fluorite-type LaH2 (Fm-3m)
functional: MS-PBEl
electronic DOS in a window of about ±0.2 eV centered on the Fermi energy: 0.305 states/eV per atom
average electron speed at the Fermi level: 5.312 10⁵ m/s

MoSnS3Te (P3m1), at 4 GPa
functional: r2SCAN+rVV10
remark: doubtful
electronic DOS in a window of about ±0.2 eV centered on the Fermi energy: 0.368 states/eV per atom

Ru2YGe2 (I4/mmm), on the lattice of CaRu2Ge2
functional: DFT-r2SCAN
electronic DOS in a window of about ±0.2 eV centered on the Fermi energy: 0.488 states/eV per atom
polarization-averaged intraband plasma energy: 4.239 eV
ab-plane unscreened plasma frequency: 3.683 eV
c-axis Drude plasma frequency: 5.176 eV
(ρλ)_avg over directions: 15.67 10⁻¹⁶ Ω m²
resistivity–mean free path product in the basal plane: 19.74 10⁻¹⁶ Ω m²

Ru2Gd (Fd-3m)
functional: DFT-r2SCAN
remark: not the ground state
electronic DOS in a window of about ±0.2 eV centered on the Fermi energy: 1.016 states/eV per atom
degree of spin polarisation around EF: -23.13 %
largest on-site spin moment: 7.158 μB